Calculations on NaCu₃MnSe₄ in P-43m with r²SCAN yield a distance between the nearest manganese and selenium atoms of 2.36 Å, a distance between the nearest copper and selenium atoms of 2.48 Å and a distance between the nearest sodium and selenium atoms of 2.69 Å. Calculations on K₂LaPuO₄ in P2/m with HSE06 yield a calculated min. direct gap of 2.64 eV.